Si vacancy near the interface of nitrided SiO2 on Si0.75Ge0.25(110) strained to Si, 2.7 angstroms inside the Si0.75Ge0.25 from interface 1, at a site with 2 Ge and 2 Si bonds by HISS (remark: one site in one model; shallow levels aren't counted; a nearby site is lower; a lower state of another sort isn't counted; the defect moves or rebonds away from this site; includes a wider rearrangement of the stack; its rebonding leaves an atom further out short of a bond) → preferred charge state in the p-type limit (Fermi level at the Si0.75Ge0.25 VBM) 1 e, most stable defect charge when the Fermi energy is at the bottom of the Si0.75Ge0.25 conduction band -1 e